Calculated properties

[r²SCAN+U and HSE06] CaCu₃Fe₂Sb₂O₁₂ in No. 201: highest polar longitudinal frequency = 728 cm-1
[DFT-r2SCAN] La3Y5O12 in P1: highest polar longitudinal frequency = 590 cm-1
[r²SCAN+U and HSE06] YMnTeO₆ in No. 15: highest polar longitudinal frequency = 781 cm-1
[DFT-r2SCAN] Ag₂TiTeO₆ in No. 146: highest polar longitudinal frequency = 688 cm-1